With r²SCAN+rVV10, we obtain for B2HfTa in No. 38 a compression modulus of 249 GPa.
Calculations on F44HfPa4Sr7 in No. 1 with r2SCAN meta-GGA (remark: the magnetic order is undecided) yield a maximum local magnetic moment of 0.58 μB, a volume magnetization μ0M of 0.03 T and an energy change from FM to the most stable non-FM ordering of 0.0 meV per magnetic atom.
With r²SCAN+rVV10, we obtain for CsAuTe2Se in C2/c a volumetric mass density of 6.19 g cm⁻³, a ΔE vs. competing phases of 53 meV/atom and a cohesive energy of 2.97 eV atom⁻¹.
Calculations on a (210) slab of GeHfMo in No. 62 with RPBE yield an adsorption energy of atomic nitrogen at the GGA-RPBE level of -1.60 eV.
Calculations on the (0001) surface of Pd2Au3In3 in P-62m (sites: 1) with RPA, on RPBE's structures (remark: relaxed again to a volume 9% larger than its try's) yield a CO adsorption energy (RPA) of -0.84 eV.
With HSE06 hybrid DFT, we obtain for HfSnTe4 in No. 36 a calculated smallest direct gap of 0.52 eV and a calculated band-gap energy (incl. SOC) of 0.37 eV.
Calculations on NaO2Sm in No. 141 with r2SCAN meta-GGA yield a shear elastic modulus of 53 GPa and a Young's modulus of 134 GPa.
When Al3C4Zr2 (P63mc) is measured, the shear modulus is 152 GPa (ceramic) and the Young's modulus is 362 GPa (ceramic). Calculations on Al3C4Zr2 in No. 194 with r2SCAN meta-GGA yield a shear elastic modulus of 163 GPa and a Young's modulus of 384 GPa.
Calculations on a (102) slab of Al16Fe3Y4 in No. 123 with r2SCAN meta-GGA yield a γ_surf of 1.56 J/m2.
Calculations on Cr2SiO4 in Fddd with r2SCAN meta-GGA yield a shear elastic modulus of 69 GPa and a Young's modulus of 173 GPa.
With r²SCAN+rVV10, we obtain for As3SeZr2 in No. 99 a shear elastic modulus of 65 GPa and a Young's modulus of 165 GPa.
With r²SCAN+rVV10, we obtain for YPS4 in I41/acd a volumetric mass density of 3.05 g cm⁻³, a ΔE vs. competing phases of -101 meV/atom and a cohesive energy of 4.60 eV atom⁻¹.
Calculations on HfMoN2 in No. 166 with HSE06 hybrid DFT yield a net magnetic moment μ of 0.00 Bohr magnetons per atom.
With r²SCAN+rVV10, we obtain for a (0001) slab of Ca2F2O2 in No. 164 (remark: the crystal distorts in a learned potential) an ionisation potential from a semi-local functional of 5.94 eV and a semi-local DFT electron affinity (EA) of 1.99 eV.
Calculations on Ba2CaMoO6 in No. 225 with G0W0 from r²SCAN yield a calculated fundamental band gap from G₀W₀ of 3.89 eV.
With r2SCAN meta-GGA, we obtain for Co15Ge16InMg16 in No. 121 (remark: the magnetic order is undecided) a net magnetic moment μ of 0.00 Bohr magnetons per atom.